{"compound": "triclinic C2H9NO6P2", "space_group": "P-1", "system": "conduction electrons", "method": "r2SCAN with spin–orbit coupling", "highest power factor over relaxation time (300 K) [×10¹⁰ W/(m K² s)]": 3.7, "highest power factor over relaxation time (600 K) [×10¹⁰ W/(m K² s)]": 9.6, "highest power factor over relaxation time (900 K) [×10¹⁰ W/(m K² s)]": 15}
{"compound": "CaAsO3", "space_group": "P-1", "system": "electrons", "method": "HSE06 with spin–orbit coupling", "highest power factor over relaxation time (300 K) [×10¹⁰ W/(m K² s)]": 8.7, "highest power factor over relaxation time (600 K) [×10¹⁰ W/(m K² s)]": 16, "highest power factor over relaxation time (900 K) [×10¹⁰ W/(m K² s)]": 22}
{"compound": "monoclinic AgC2O2", "space_group": "P21/c", "system": "conduction electrons", "method": "r2SCAN with spin–orbit coupling", "highest power factor over relaxation time (300 K) [×10¹⁰ W/(m K² s)]": 3.2, "highest power factor over relaxation time (600 K) [×10¹⁰ W/(m K² s)]": 9.2, "highest power factor over relaxation time (900 K) [×10¹⁰ W/(m K² s)]": 16}
{"compound": "SrHfO3", "space_group": "P4/mbm", "system": "electrons", "method": "r2SCAN with spin–orbit coupling", "highest power factor over relaxation time (with a coefficient of at least 100 microvolt per K, 300 K) [×10¹⁰ W/(m K² s)]": 4.6, "highest power factor over relaxation time (with a coefficient of at least 100 microvolt per K, 600 K) [×10¹⁰ W/(m K² s)]": 20}